Computed values

At the harmonic transition-state theory on RPBE//rev-vdW-DF2 level, the reaction AlH(acac)* → Al(acac)* + H* on Al/Cu-terminated η2-CuAl(001) (axes b < c < a) (acac: acetylacetonate) shows a log₁₀ of the forward rate constant k_f (s⁻¹) at 200 °C of 0.9, a log₁₀ of the forward rate constant k_f (s⁻¹) at 300 °C of 3.1, a log₁₀ of the forward rate constant k_f (s⁻¹) at 400 °C of 4.6 and a log10 of the reverse rate constant in s⁻¹ at 300 °C, per site at unit coverages of 8.0.